Simulation summary

We ran r2SCAN on CaInF5 (C2/c) and found that its Fröhlich coupling constant α for electrons is 4.94, its polaron binding energy for electrons is 233 meV, its polaron-renormalized electron effective mass is 2.5 mₑ, its Fröhlich coupling constant α for holes is 14.6 and its effective LO phonon energy ħω_LO is 44 meV.

When reidite-type HfSiO$_4$ (at 600 kelvin) is calculated with r2SCAN, the a-axis lattice thermal conductivity is 8.4 W/mK, the lattice thermal conductivity along the b axis is 8.4 W/mK and the κ$_L$ along c is 5.6 W/mK.

We ran HSE06 with spin–orbit coupling on hole-type charge carriers in ScY$_5$N$_6$ (#12) and found that its Seebeck coefficient (1e+18 cm⁻³ doping, 900 K) is 619 μV/K, its Seebeck coefficient (1e+19 cm⁻³ doping, 900 K) is 474 μV/K, its Seebeck coefficient (1e+20 cm⁻³ doping, 900 K) is 282 μV/K and its Seebeck coefficient (1e+21 cm⁻³ doping, 900 K) is 125 μV/K.

When hole-type charge carriers in Na$_2$CN$_2$ (#12) is calculated with HSE06 with spin–orbit coupling, the (S²σ/τ)_max at room temperature is 26 ×10¹⁰ W/(m K² s), the (S²σ/τ)_max at T = 600 K is 48 ×10¹⁰ W/(m K² s) and the (S²σ/τ)_max at T = 900 K is 58 ×10¹⁰ W/(m K² s).

We ran r2SCAN with spin–orbit coupling on electron carriers in fluorite CaF$_2$ and found that its Seebeck coefficient (1e+18 cm⁻³ doping, 600 K) is -510 μV/K, its Seebeck coefficient (1e+19 cm⁻³ doping, 600 K) is -314 μV/K and its Seebeck coefficient (1e+20 cm⁻³ doping, 600 K) is -136 μV/K.

When Ag$_2$BaSiSe$_2$S$_2$ (#5) is calculated with r2SCAN+rVV10 and r2SCAN (remark: signs depend on the cell's orientation), the piezoelectric coefficient e14 is -0.04 C m⁻², the piezoelectric coefficient e16 is 0.03 C m⁻², the piezoelectric coefficient e21 is 0.09 C m⁻², the piezoelectric coefficient e22 is 0.00 C m⁻², the piezoelectric coefficient e23 is -0.17 C m⁻² and the piezoelectric coefficient e25 is -0.13 C m⁻².

We ran r2SCAN on NaS$_2$ (#122) (at 300 kelvin) and found that its median mean free path Λ of thermal energy carriers is 8.6 nm, its thermal-conductivity-weighted median phonon group velocity is 2.0 km s⁻¹ and its median lifetime of heat-carrying phonons is 3.2 ps.

We ran r2SCAN with spin–orbit coupling on Rb$_3$BAs$_2$ (#15) and found that its intrinsic carrier conc. (T = 900 K) is 2.2e+15 cm^-3.

We ran r2SCAN on AlAs$_3$O$_9$ (#9) and found that its max. EO coefficient r$_{ij}$ is 1.23 pm/V, its maximum electro-optic figure of merit n³r is 6.37 pm/V and its maximum electro-optic figure of merit n³r/ε (ε along the field) is 0.97 pm/V.

We ran r2SCAN+rVV10 on UO$_2$(H$_2$PO$_2$)$_2$·H$_2$O (#14) and found that its √⟨u²⟩ per Cartesian component for U at 298 K is 0.122 Å, its √⟨u²⟩ per Cartesian component for H at 298 K is 0.231 Å, its √⟨u²⟩ per Cartesian component for P at 298 K is 0.146 Å and its √⟨u²⟩ per Cartesian component for O at 298 K is 0.166 Å.

We ran r2SCAN on SrGeN$_2$ (#122) and found that its maximum thickness-shear electromechanical coupling coefficient k² is 17.3 %, its maximum effective transverse piezoelectric coefficient e$_{31}$,f is 2.20 C m⁻² and its maximum energy harvesting figure of merit is 32.0 GPa.

We ran r2SCAN with spin–orbit coupling on holes in Sn7GeO16 (Immm) and found that its (S²σ/τ)_max at room temperature is 4.9 ×10¹⁰ W/(m K² s), its (S²σ/τ)_max at T = 600 K is 11 ×10¹⁰ W/(m K² s) and its (S²σ/τ)_max at T = 900 K is 15 ×10¹⁰ W/(m K² s).